{"formula": "antipolar orthorhombic (Pbca) Hf0.5Zr0.5O2 with Ga on 12.5% of the cation sites and compensating vacancies on 3.12% of the O sites", "case": "clamped to the polar phase's (111) plane at -2% biaxial strain, in its own lowest orientation, one quasi-random Hf14Zr14Ga4O62 cell", "xc": "r2SCAN+rVV10", "effective coordination number of O": 3.3, "mean bond length of oxygen atoms [Å]": 2.101}
{"formula": "Si,Ti co-doped antipolar orthorhombic Pbca ZrO2 with 3.12% Si and 3.12% Ti on the cation sites", "case": "0 GPa, Zr30SiTiO64 quasirandom supercell, single configuration", "xc": "r2SCAN+rVV10", "effective coordination number of O": 3.3, "mean bond length of oxygen atoms [Å]": 2.116}
{"formula": "thulium-doped Hf0.5Zr0.5O2, monoclinic P21/c polymorph, 6.25% cation-site substitution, 1.56% of O sites vacant as compensation", "case": "0 GPa, Hf15Zr15Tm2O63 quasirandom supercell, single configuration", "xc": "r2SCAN+rVV10", "effective coordination number of O": 3.4, "mean bond length of oxygen atoms [Å]": 2.136}
{"formula": "wurtzite ZnO co-doped with Na (8.33% of cation sites) and Sc (8.33% of cation sites)", "case": "0 GPa, Zn40Na4Sc4O48 quasirandom supercell, single configuration", "xc": "r2SCAN+rVV10", "effective coordination number of O": 3.8, "mean bond length of oxygen atoms [Å]": 1.979}
{"formula": "rock salt ZnO with Na on 8.33% of the cation sites and Al on 8.33% of the cation sites", "case": "stress-free, one quasi-random Zn40Na4Al4O48 cell", "xc": "r2SCAN+rVV10", "effective coordination number of O": 5.6, "mean bond length of oxygen atoms [Å]": 2.104}